Simulation summary

Compound	Case	Theory	Remark	Result
adlayer of iPr-dad on Al-terminated NiAl(100)	1.49 nm² cell, iPr-dad: 1,4-diisopropyl-1,4-diazabutadiene	RPBE//rev-vdW-DF2	not checked against measurements; a forced packing, past saturation	mean adsorption energy per adsorbate at 2.7 per nm² (negative values mean binding) 0.15 eV
an adlayer of AlF on Rh(100)	1.16 nm² cell	RPBE//rev-vdW-DF2	not checked against measurements; lies above a mixture of thinner and denser layers in rev-vdW-DF2	mean adsorption energy per adsorbate at 5.2 per nm² (negative values mean binding) -3.35 eV